AM05 gives Rb2TeBr3ClI2 (space group Cm, No. 8) (remark: doubtful: it includes the strain energy of another functional's geometry) a formation energy per atom of -1.04 eV atom⁻¹.

AM05 predicts that PbNb4Ta4 (space group Imm2, No. 44) (remark: doubtful: it includes the strain energy of another functional's geometry) has a formation energy per atom of 0.09 eV atom⁻¹.

r2SCAN predicts that Fe3Ni2 (space group Pmna) has a formation energy per atom of -0.01 eV atom⁻¹.

PET-OMat-S (machine-learned potential) predicts that Sn4NiPd2 (space group R-3m, No. 166) has a formation energy per atom of -0.35 eV atom⁻¹.

PBEsol gives PtPdGe (space group P4/nmm, No. 129) a formation energy per atom of -0.48 eV atom⁻¹.

r2SCAN predicts that In6NSb2PAs2 (space group Cm, No. 8) has a formation energy per atom of -0.15 eV atom⁻¹.

PET-OMAD-S (machine-learned potential) gives Sn2In5 (space group C2/m, No. 12) a formation energy per atom of 0.00 eV atom⁻¹.

PBEsol gives Cu3CaSiGe3O12 (space group R-3, No. 148) a formation energy per atom of -1.65 eV atom⁻¹.

OFR2 predicts that SnTi2TaSe8 (space group P3m1, No. 156) (remark: doubtful: it includes the strain energy of another functional's geometry) has a formation energy per atom of -0.90 eV atom⁻¹.

HSE06 gives Ga5Rh2 (space group C2/c, No. 15) (remark: doubtful: it includes the strain energy of another functional's geometry) a formation energy per atom of -0.63 eV atom⁻¹.

PBEsol gives Co2Cr2V3Nb (space group I4mm, No. 107) a formation energy per atom of -0.08 eV atom⁻¹.

BEEF-vdW predicts that Cu5Au6 (space group Immm, No. 71) (remark: doubtful: it includes the strain energy of another functional's geometry) has a formation energy per atom of 0.02 eV atom⁻¹.

PBEsol gives PtCo5RhIrRu2 (space group Cm, No. 8) a formation energy per atom of 0.10 eV atom⁻¹.

rSCAN predicts that Co6BSn2 (space group Fm-3m, No. 225) (remark: doubtful: it includes the strain energy of another functional's geometry) has a formation energy per atom of 0.08 eV atom⁻¹.

MACE-MPA-0 (machine-learned potential) gives Zr3GaN (space group Cmcm) a formation energy per atom of -1.08 eV atom⁻¹.

HSE06+D3(BJ) predicts that a two-dimensional (2D) nanosheet of Sn4TiS5Se5 (space group Cm, No. 8) (1 layer) (remark: doubtful: it includes the strain energy of another functional's geometry) has a formation energy per atom of -0.55 eV atom⁻¹.

In experiments on LiCl (cubic, Fm-3m), the formation enthalpy is -408.8 kJ/mol (298 K). MACE-MPA-0 (machine-learned potential) gives LiCl (space group P4_2/mnm, No. 136) a formation energy per atom of -1.93 eV atom⁻¹.

PET-MAD-S 1.6 (machine-learned potential) predicts that Zn5PdPt4 (space group P4/mmm, No. 123) has a formation energy per atom of -0.65 eV atom⁻¹.

WC predicts that In2Pd4Ti3 (space group P-3m1, No. 164) (remark: doubtful: it includes the strain energy of another functional's geometry) has a formation energy per atom of -0.52 eV atom⁻¹.

PET-OMat-S (machine-learned potential) gives BiPd4Sr2Sb (space group C2/c, No. 15) a formation energy per atom of -0.67 eV atom⁻¹.

r2SCAN predicts that Sn2Au2CuAg (space group Cmme, No. 67) has a formation energy per atom of -0.05 eV atom⁻¹.

r2SCAN gives BaZnO2 (space group P3121) a formation energy per atom of -2.26 eV atom⁻¹.

HSE06 gives MgSr8Ba2 (space group C2/m, No. 12) (remark: doubtful: it includes the strain energy of another functional's geometry) a formation energy per atom of 0.04 eV atom⁻¹.

PET-OMat-S (machine-learned potential) predicts that AlAg3Ba4 (space group Pmm2, No. 25) has a formation energy per atom of -0.23 eV atom⁻¹.